Compound & Case & Theory & Remark & Direct non-radiative multiphonon capture cross-section for holes at room temperature, defect initially in charge state +1 [cm²] \\
\hline
monoclinic HfO2 & carbon interstitial, net spin 0 μB at charge +2 and 1 μB at charge +1 & r2SCAN + one-dimensional multiphonon theory with HSE06 coupling & the host also self-traps holes; depends on where the coupling is taken; such values missed their lab check badly, and real capture can be far faster & 1.9e-19 \\